First-principles data

compound  case  method  remark  ΔI_IR gained per cell (equal-height single line) [km/mol]
hydroxyl-terminated α-Al2O3(0001) (15.3 μ-OH/nm²)  gain peak (mostly the bend of OH bonded to three Al) in the infrared difference spectrum (after less before, reacting groups only, field normal to the surface, 20 cm-1 line width) of the step O-SiMe3* + Al2Me6 → O-Al2Me5* + SiMe4 (earlier: SiMe3(NMe2) binds at O-H and loses NMe2 as HNMe2), 1.4 nm² cell  r²SCAN+rVV10  not checked against measurements; the product may have lower forms  25
zinc-blende ZnS(110), with one H2S for each top Zn, a third of them split into SH and H  gain peak (mostly the S-H stretch of hydrogen-bonded SH2 bonded to Zn; the higher in wavenumber of 2 such) in the infrared difference spectrum (after less before, reacting groups only, field normal to the surface, 20 cm-1 line width) of the step S-H* + MoO2Cl2 → S-MoO2Cl* + HCl, 1.2 nm² cell  r²SCAN+rVV10  not checked against measurements; the product may have lower forms  10
pristine Si(001)(2×1)  gain peak (mostly the Ge-H stretch of GeH bonded to three Si) in the infrared difference spectrum (after less before, reacting groups only, field normal to the surface, 20 cm-1 line width) of the step AsH3(g) → AsH2* + H* (at neighbouring atoms of two dimers in one row (bare Ge and bare Ge)), 2.4 nm² cell  r²SCAN+rVV10  not checked against measurements; the product may have lower forms  15
Ge(100)-p(2×2) (clean, buckled dimers)  gain peak (mostly the antisymmetric deformation of CH3 bonded to Si) in the infrared difference spectrum (after less before, reacting groups only, field normal to the surface, 20 cm-1 line width) of the step SiMe3(NMe2) → SiMe3* + NMe2*, 1.3 nm² cell  r²SCAN+rVV10  not checked against measurements; the product may have lower forms  5.3